First-principles data

Sr2TiPt4Ge3 (P-4m2) | r2SCAN | shear modulus μ: 31.9 GPa | Young's modulus of elasticity: 87.6 GPa | Poisson's coefficient ν: 0.37 | mass density: 10.3 g/cm³ | bulk modulus B: 112 GPa | universal anisotropic index: 1.6
GaCdSbSe (R3m, rhombohedral) | r2SCAN+rVV10 | shear modulus μ: 24.4 GPa | Young's modulus of elasticity: 63.7 GPa | Poisson's coefficient ν: 0.30 | mass density: 5.59 g/cm³ | bulk modulus B: 54.3 GPa | universal anisotropic index: 0.77
molybdenum manganese gallium nitride MoMn2GaN (P4/mmm, tetragonal) | r2SCAN | shear modulus μ: 84.2 GPa | Young's modulus of elasticity: 215 GPa | Poisson's coefficient ν: 0.28 | mass density: 7.59 g/cm³ | bulk modulus B: 157 GPa | universal anisotropic index: 0.31
Ca3Pd8Pt (R-3m) | r2SCAN | shear modulus μ: 44.8 GPa | Young's modulus of elasticity: 120 GPa | Poisson's coefficient ν: 0.34 | mass density: 8.84 g/cm³ | bulk modulus B: 122 GPa | universal anisotropic index: 0.29
C10H11ClN2O2S (P-1, triclinic) | r2SCAN+rVV10 | shear modulus μ: 5.6 GPa | Young's modulus of elasticity: 14.6 GPa | Poisson's coefficient ν: 0.30 | mass density: 1.55 g/cm³ | bulk modulus B: 11.4 GPa | universal anisotropic index: 3.7
Sc2ZnAl intermetallic (Fm-3m, cubic) | r2SCAN | shear modulus μ: 52.0 GPa | Young's modulus of elasticity: 129 GPa | Poisson's coefficient ν: 0.24 | mass density: 4.00 g/cm³ | bulk modulus B: 82.1 GPa | universal anisotropic index: 2.6
VNi5Al4 (P4/mmm) | r2SCAN | shear modulus μ: 71.7 GPa | Young's modulus of elasticity: 190 GPa | Poisson's coefficient ν: 0.32 | mass density: 6.34 g/cm³ | bulk modulus B: 179 GPa | universal anisotropic index: 4.2
Hf3Ir2Zn intermetallic (Cmmm, orthorhombic) | r2SCAN | shear modulus μ: 61.0 GPa | Young's modulus of elasticity: 165 GPa | Poisson's coefficient ν: 0.35 | mass density: 15.6 g/cm³ | bulk modulus B: 182 GPa | universal anisotropic index: 0.36
Ca5Ag2In intermetallic (I4/mcm, tetragonal) | r2SCAN | shear modulus μ: 15.4 GPa | Young's modulus of elasticity: 39.9 GPa | Poisson's coefficient ν: 0.29 | mass density: 3.63 g/cm³ | bulk modulus B: 32.2 GPa | universal anisotropic index: 0.45
HfZnAl2 (P4/mmm) | r2SCAN | shear modulus μ: 86.8 GPa | Young's modulus of elasticity: 208 GPa | Poisson's coefficient ν: 0.20 | mass density: 7.56 g/cm³ | bulk modulus B: 116 GPa | universal anisotropic index: 0.01
CaMnFeP2 (I-4m2) | r2SCAN | shear modulus μ: 32.0 GPa | Young's modulus of elasticity: 79.7 GPa | Poisson's coefficient ν: 0.24 | mass density: 4.22 g/cm³ | bulk modulus B: 42.2 GPa | universal anisotropic index: 1.8
Sr5YS6 (C2/m) | r2SCAN+rVV10 | shear modulus μ: 40.3 GPa | Young's modulus of elasticity: 99.2 GPa | Poisson's coefficient ν: 0.23 | mass density: 3.86 g/cm³ | bulk modulus B: 61.1 GPa | universal anisotropic index: 0.74
U4PdGa12 intermetallic (Im-3m, cubic) | r2SCAN | shear modulus μ: 68.8 GPa | Young's modulus of elasticity: 167 GPa | Poisson's coefficient ν: 0.21 | mass density: 9.84 g/cm³ | bulk modulus B: 95.8 GPa | universal anisotropic index: 0.06
yttrium magnesium vanadium oxide Y2MgVO6 (C2/m, monoclinic) | r2SCAN+U | shear modulus μ: 76.5 GPa | Young's modulus of elasticity: 198 GPa | Poisson's coefficient ν: 0.29 | mass density: 5.19 g/cm³ | bulk modulus B: 155 GPa | universal anisotropic index: 0.51
calcium tungsten oxide Ca3WO6 (C2/m, monoclinic) | r2SCAN | shear modulus μ: 57.7 GPa | Young's modulus of elasticity: 151 GPa | Poisson's coefficient ν: 0.31 | mass density: 5.08 g/cm³ | bulk modulus B: 128 GPa | universal anisotropic index: 1.4
RhPd4 intermetallic (R-3m, rhombohedral) | r2SCAN | shear modulus μ: 71.5 GPa | Young's modulus of elasticity: 190 GPa | Poisson's coefficient ν: 0.33 | mass density: 11.9 g/cm³ | bulk modulus B: 190 GPa | universal anisotropic index: 1.1
lanthanum nickel rhodium arsenide La3Ni2Rh2As4 (P-3m1, trigonal) | r2SCAN | shear modulus μ: 45.4 GPa | Young's modulus of elasticity: 120 GPa | Poisson's coefficient ν: 0.32 | mass density: 7.68 g/cm³ | bulk modulus B: 110 GPa | universal anisotropic index: 0.34
Ni6SbAs (P4/mmm, tetragonal) | r2SCAN | shear modulus μ: 64.5 GPa | Young's modulus of elasticity: 173 GPa | Poisson's coefficient ν: 0.34 | mass density: 9.54 g/cm³ | bulk modulus B: 176 GPa | universal anisotropic index: 0.08
La6P5Te (C2/m, monoclinic) | r2SCAN+rVV10 | shear modulus μ: 45.2 GPa | Young's modulus of elasticity: 113 GPa | Poisson's coefficient ν: 0.25 | mass density: 5.40 g/cm³ | bulk modulus B: 75.4 GPa | universal anisotropic index: 0.90
MnRhPdGa intermetallic (I-4m2, tetragonal) | r2SCAN | shear modulus μ: 71.8 GPa | Young's modulus of elasticity: 190 GPa | Poisson's coefficient ν: 0.32 | mass density: 9.85 g/cm³ | bulk modulus B: 178 GPa | universal anisotropic index: 0.92
Ni2CoTi3P6O24 (P1, triclinic) | r2SCAN+U | shear modulus μ: 61.5 GPa | Young's modulus of elasticity: 161 GPa | Poisson's coefficient ν: 0.31 | mass density: 3.43 g/cm³ | bulk modulus B: 140 GPa | universal anisotropic index: 0.07
SrRhIr2Ga4 intermetallic (R-3m, rhombohedral) | r2SCAN | shear modulus μ: 55.7 GPa | Young's modulus of elasticity: 142 GPa | Poisson's coefficient ν: 0.28 | mass density: 10 g/cm³ | bulk modulus B: 100 GPa | universal anisotropic index: 1.2
trirutile Ta2ZnO6 | r2SCAN | shear modulus μ: 90.6 GPa | Young's modulus of elasticity: 237 GPa | Poisson's coefficient ν: 0.31 | mass density: 8.42 g/cm³ | bulk modulus B: 204 GPa | universal anisotropic index: 1.1
V2Rh3Zn (P4/mmm) | r2SCAN | shear modulus μ: 98.0 GPa | Young's modulus of elasticity: 255 GPa | Poisson's coefficient ν: 0.30 | mass density: 9.75 g/cm³ | bulk modulus B: 215 GPa | universal anisotropic index: 0.55
CaY2Cu6 intermetallic (P6/mmm, hexagonal) | r2SCAN | shear modulus μ: 18.5 GPa | Young's modulus of elasticity: 51.4 GPa | Poisson's coefficient ν: 0.39 | mass density: 5.97 g/cm³ | bulk modulus B: 73.3 GPa | universal anisotropic index: 0.37
Y5Ir intermetallic (C2/m, monoclinic) | r2SCAN | shear modulus μ: 29.8 GPa | Young's modulus of elasticity: 74.2 GPa | Poisson's coefficient ν: 0.25 | mass density: 6.05 g/cm³ | bulk modulus B: 47.3 GPa | universal anisotropic index: 0.37
Zr4Co4Si7 (I4/mmm) | r2SCAN | shear modulus μ: 127 GPa | Young's modulus of elasticity: 311 GPa | Poisson's coefficient ν: 0.22 | mass density: 6.33 g/cm³ | bulk modulus B: 188 GPa | universal anisotropic index: 0.07
MoCr4Al intermetallic (F-43m, cubic) | r2SCAN | shear modulus μ: 106 GPa | Young's modulus of elasticity: 277 GPa | Poisson's coefficient ν: 0.31 | mass density: 7.23 g/cm³ | bulk modulus B: 240 GPa | universal anisotropic index: 0.07
NiB2F8 (C2/c, monoclinic) | r2SCAN+U+rVV10 | shear modulus μ: 9.8 GPa | Young's modulus of elasticity: 24.0 GPa | Poisson's coefficient ν: 0.22 | mass density: 3.03 g/cm³ | bulk modulus B: 11.2 GPa | universal anisotropic index: 2.9
Fe3TiSb2(PO4)6 (P1) | r2SCAN+U | shear modulus μ: 24.8 GPa | Young's modulus of elasticity: 65.5 GPa | Poisson's coefficient ν: 0.32 | mass density: 3.59 g/cm³ | bulk modulus B: 60.5 GPa | universal anisotropic index: 2.4
Ni2Te3Se (C2/m) | r2SCAN+rVV10 | shear modulus μ: 25.3 GPa | Young's modulus of elasticity: 65.8 GPa | Poisson's coefficient ν: 0.30 | mass density: 7.44 g/cm³ | bulk modulus B: 46.8 GPa | universal anisotropic index: 2.9
titanium copper phosphide TiCuP (Pnma, orthorhombic) | r2SCAN | shear modulus μ: 85.8 GPa | Young's modulus of elasticity: 220 GPa | Poisson's coefficient ν: 0.28 | mass density: 6.04 g/cm³ | bulk modulus B: 167 GPa | universal anisotropic index: 0.14